Simulation summary

| Crystal | Space group | System | Functional | Remark | Result |
|---|---|---|---|---|---|
| tetragonal ZrO2 | P42/nmc | Mo substituting for Zr (MoZr) | r²SCAN | - | d_min(Mo–O), q = -1 2.10 Å; Mo dopant offset from the lattice site at q = -1 0.00 Å |
| rhombohedral TiZrPb2O6 | R3m | Mo substituting for Ti (MoTi) | HSE06 | - | d_min(Mo–O), q = -1 2.08 Å; Mo dopant offset from the lattice site at q = -1 0.13 Å; d_min(Mo–O), q = -2 2.06 Å; Mo dopant offset from the lattice site at q = -2 0.12 Å |
| tetragonal TiPbO3 | P4mm | Mo at an interstitial site (Mo_{i}) | HSE06 | this charge state isn't settled | d_min(Mo–O), q = +6 1.89 Å; d_min(Mo–O), q = +5 1.92 Å; d_min(Mo–O), q = +4 1.95 Å; d_min(Mo–O), q = +2 2.02 Å |
| α-quartz GeO2 | - | Mo at an interstitial site (Mo_{i}) | DD-RSH-CAM | - | d_min(Mo–O), q = -2 1.96 Å |